* (101)-oriented alpha-cristobalite SiO2 with 4.9 Q3 Si-OH surface sites per nm², band of the O-H stretch of hydrogen-bonded OH bonded to Ru and Si (one mode per cell) at the reacting site after the step O-Ru(C5H5)(CO)2* + H2O → O-Ru(OH)(CO)2* + CpH (earlier: RuCpEt(CO)2 binds at O-H and loses Et as C2H6), supercell cross-section 1.6 nm²: r2SCAN+rVV10 (remark: not checked against measurements; the product may have lower forms) infrared intensity (per cell, field normal to the surface) 53 km/mol